First-principles data

formula & system & theory & remark & s-channel spin population in the atom's projector augmented-wave sphere [electrons] & p-projected spin density integrated over the atomic PAW sphere [electrons] & d-orbital spin population in the atom's PAW sphere [electrons] \\
\hline
amorphous InGaZnO4 of low density (4.75 g/cm³) & In atom (neighbours O at 2.07, 2.14 and 2.14 Å; nearest metal In at 3.11 Å; 2.99 Å from the defect) with the most spin in its sphere at an O vacancy holding one H (charge 0; as H on metal; the missing O was bonded to 2 In and 1 Ga; nearest metals Ga at 1.8 Å, In at 2.3 Å, Zn at 2.9 Å, In at 3.0 Å and Ga at 3.1 Å) & r²SCAN & a learned potential made the glass; this form is never the stable one in HSE06 & 0.229 & 0.090 & 0.000 \\